β-SiC(110) surface, H-capped slab of thickness 9.2 Å by SCAN (remark: doubtful: it includes the strain energy of another functional's geometry) => excess energy per unit surface area vs. the bulk and free H₂ molecules -0.079 J/m2
Sn2SiGe3 in P3m1, (11-20) surface, 8.4 Å film, hydrogen-capped by BLYP (remark: doubtful: it includes the strain energy of another functional's geometry) => excess energy per unit surface area vs. the bulk and free H₂ molecules 0.267 J/m2
SnSi2Ge3 in I-4m2, (100) surface, 6.1 Å film, hydrogen-capped by PET-MAD-S 1.6 (machine-learned potential) => excess energy per unit surface area vs. the bulk and free H₂ molecules 0.363 J/m2
4H-Ge(0001) surface in P6₃/mmc, H-capped slab of thickness 6.6 Å by GGA-PBEsol => excess energy per unit surface area vs. the bulk and free H₂ molecules 0.288 J/m2
zinc-blende SiGe in F-43m, (110) surface, 5.9 Å film, hydrogen-capped by GGA-PBE (remark: doubtful: it includes the strain energy of another functional's geometry) => excess energy per unit surface area vs. the bulk and free H₂ molecules 0.128 J/m2
C in Fd-3m, (110) surface, 11.4 Å film, hydrogen-capped by PET-MAD-S 1.6 (machine-learned potential) => excess energy per unit surface area vs. the bulk and free H₂ molecules -0.728 J/m2
diamond cubic Si(110) surface, H-capped slab of thickness 9.7 Å by PET-OMat-S (machine-learned potential) => excess energy per unit surface area vs. the bulk and free H₂ molecules 0.086 J/m2
Sn₂GeSi(11-20) surface in R3m, H-capped slab of thickness 4.3 Å by GGA-PBEsol => excess energy per unit surface area vs. the bulk and free H₂ molecules 0.354 J/m2
zinc blende SnGe(110) surface, H-capped slab of thickness 8.8 Å by optB88-vdW (remark: doubtful: it includes the strain energy of another functional's geometry) => excess energy per unit surface area vs. the bulk and free H₂ molecules 0.520 J/m2
Si₅C(100) surface in I-4m2, H-capped slab of thickness 3.6 Å by r²SCAN => excess energy per unit surface area vs. the bulk and free H₂ molecules -0.188 J/m2
Ge₃Sn(110) surface in C2/m, H-capped slab of thickness 4.0 Å by PET-OMat-S (machine-learned potential) => excess energy per unit surface area vs. the bulk and free H₂ molecules 0.336 J/m2
GeSi₃(11-20) surface in P3m1, H-capped slab of thickness 5.8 Å by MACE-MPA-0 (machine-learned potential) => excess energy per unit surface area vs. the bulk and free H₂ molecules 0.093 J/m2
Sn₂Ge₃(100) surface in C2/m, H-capped slab of thickness 18.7 Å by vdW-DF-C09 (remark: doubtful: it includes the strain energy of another functional's geometry) => excess energy per unit surface area vs. the bulk and free H₂ molecules 0.443 J/m2